According to harmonic transition-state theory on r2SCAN+rVV10//rev-vdW-DF2, the decomposition of surface-bound CH3OH to surface-bound CH3 and OH on silicon-terminated CoSi2(111) (remark: the same calculation in rev-vdW-DF2 missed its lab check on barriers) has a base-10 logarithm of the forward reaction rate constant in s⁻¹ at 200 °C of 4.2, a base-10 logarithm of the forward reaction rate constant in s⁻¹ at 300 °C of 5.9, a base-10 logarithm of the forward reaction rate constant in s⁻¹ at 400 °C of 7.2, a lg(k_rev/s⁻¹) at 300 °C, site-normalised, unit coverages of -7.3 and a log10 of the reaction probability per gas-surface collision at 300 °C of -4.5. According to harmonic transition-state theory on optB88-vdW//rev-vdW-DF2, the surface reaction SiCl* + H* → HCl* + Si* on the W(110) surface (remark: the same calculation in rev-vdW-DF2 missed its lab check on barriers; only an estimate, as no saddle converged) has a log10 of the forward rate constant in site⁻¹ s⁻¹ at 200 °C and unit coverages of -10.4, a log10 of the forward rate constant in site⁻¹ s⁻¹ at 300 °C and unit coverages of -6.1, a log10 of the forward rate constant in site⁻¹ s⁻¹ at 400 °C and unit coverages of -3.2 and a lg(k_rev/s⁻¹) at 300 °C, site-normalised, unit coverages of 7.5. According to harmonic transition-state theory on rev-vdW-DF2, acac* + N2H4* → Hacac* + NH2NH* on Ru(0001) (Hacac: acetylacetone (enol), acac: acetylacetonate) (remark: this method missed its lab check on barriers; close to its periodic image, so may depend on the cell's size; a lower minimum lies just before the saddle) has a log10 of the forward rate constant in site⁻¹ s⁻¹ at 200 °C and unit coverages of 11.8, a log10 of the forward rate constant in site⁻¹ s⁻¹ at 300 °C and unit coverages of 11.8 and a log10 of the forward rate constant in site⁻¹ s⁻¹ at 400 °C and unit coverages of 11.9. At the harmonic transition-state theory on RPBE//rev-vdW-DF2 level, CH2CHC(a) → CHCHC(a) + H(a) on NiSi(111)-Ni/Si shows a base-10 logarithm of the forward reaction rate constant in s⁻¹ at 200 °C of 2.2, a base-10 logarithm of the forward reaction rate constant in s⁻¹ at 300 °C of 4.1, a base-10 logarithm of the forward reaction rate constant in s⁻¹ at 400 °C of 5.5 and a lg(k_rev/s⁻¹) at 300 °C, site-normalised, unit coverages of 1.2.